## Si2Cl6-adsorbed hydroxylated bixbyite In2O3 (111) surface, 3.4 bridging OH groups/nm², molecularly adsorbed at 0.56 per nm²
r2SCAN+rVV10 results
remark: at best metastable, as a reacted form is lower in r2SCAN+rVV10; a bond of the surface opens
shortest bond from adsorbate Cl to surface In: 2.58 Å
shortest bond from adsorbate Si to surface O: 1.62 Å
shortest O-H···Cl hydrogen bond length, from surface H to acceptor Cl: 1.99 Å
largest Δr(Si–Cl) upon adsorption: 0.323 Å
largest adsorption-induced change in Si-Si bond length: 0.030 Å